Simulation summary

We ran PW91 on BaAl2PbO6 (space group P4/mmm) and found that its calculated band gap is 0.00 eV.
When cubic TiPd5 (space group No. 216) is calculated with LDA, the calculated band gap is 0.00 eV.
When unstrained YTaO4 (phase not stated) is measured, the optical gap is 5.1 eV (absorbance spectrum). We ran GGA-PBEsol on orthorhombic YTaO4 (space group No. 65) (keeping the ScTaO4 lattice) and found that its calculated band gap is 2.92 eV.
We ran HSE on monoclinic RbAuBr3 (space group No. 12) and found that its calculated band gap is 1.23 eV.
We ran LDA on rhombohedral Pd3NiTe4 (space group No. 160) and found that its calculated band gap is 0.00 eV.
We ran HSE06@PBE on cubic Rb2KAsF6 (space group No. 225) (sheared by +2.25% between the [001] and [110] axes) and found that its calculated band gap is 5.93 eV.
When a two-dimensional crystal of MoSe2 (+1.5% equibiaxial in-plane strain) is calculated with GGA-PBEsol, the calculated band gap is 1.42 eV.
When hexagonal Mg4As2Te (space group No. 187) is calculated with r²SCAN, the calculated band gap is 1.28 eV.